Calculated properties

[r2SCAN on r2SCAN+rVV10 geometries] slab model of the orthorhombic Pca21 Hf0.5Zr0.5O2 (111) surface (free-standing, 6 cation layers), polar axis c, Hf and Zr in alternate planes, with 1 × (OH⁻ added on the positive face and H⁺ added on the negative face), doped with 2 La for Hf and 1 O vacancy per 45 Å² cell, dopants in the outermost cation layer at the polarization's negative face (remark: the same calculation in r2SCAN+rVV10 missed its lab check; the doped film is only metastable with the dopants in the middle): segregation energy from the film's middle (negative if favorable) = -1.052 eV per La
[PBEsol on r2SCAN+rVV10 geometries] slab model of the orthorhombic Pca21 ZrO2 (111) surface (free-standing, 6 cation layers), c polar, 92 Å² 1×2 cell, 2 × (OH⁻ on the P+ surface, H⁺ on the P− surface), 2 La replacing Zr in the outermost cation layer at P+, 1 oxygen vacancy per cell (remark: the same calculation in r2SCAN+rVV10 missed its lab check): segregation energy from the film's middle (negative if favorable) = -1.927 eV per La